First-principles data

compound, space group, functional, result, expt.
ZrCl, P3̄m1, r²SCAN+rVV10, spectrally averaged (700–1350 nm) volume-normalised absorption of a small nanosphere in water 5.3 μm² per μm³; spectrally averaged (400–700 nm) volume-normalised absorption of a small nanosphere in water 23.8 μm² per μm³, -
cubic ZrO₂, Fm3̄m, r²SCAN+rVV10, pressure dependence of the mean index of refraction d⟨n⟩/dP -0.84 10⁻³ per GPa; maximum stress-optic coefficient 4.7 per TPa; max. AOFM for longitudinal acoustic waves 0.96 10⁻¹⁵ s³/kg; maximum Brillouin figure of merit n⁷p²/(ρv) 103.4 10⁻⁹ m² s/kg, -
CaPdIn₂, Cmcm, r2SCAN, E_form -0.71 eV/atom, -
V2Mo2O11, C2/m, derived from perturbation theory for the dielectric response (r²SCAN), highest principal index of refraction 2.67; largest principal Born effective charge of Mo 11.95 e, -
kesterite Cu2ZnSnSe4, I-4, HSE06, calculated lowest direct bandgap 0.78 eV, "band gap = 1.05 eV (single crystal, electrolyte electroreflectance)"
CsCu₆P₂, P4/mmm, r²SCAN+rVV10, "largest principal plasma frequency 5.31 eV; ħω_p,max − ħω_p,min 4.43 eV", -
CsTaF₆, R3̄, "HSE06, on the structure from r²SCAN, of the electrons alone, at long wavelengths", refractive index from the HSE06 hybrid functional 1.445; birefringence Δn calculated with HSE06 0.017, -
Cd₄ZnTe₅, I4̄, HSE06, calculated electronic band gap 1.69 eV, "Cd0.8Zn0.2Te (alloy, F-43m): optical gap = 1.57 eV (300 K, transmission cut-on energy, optical transmission)"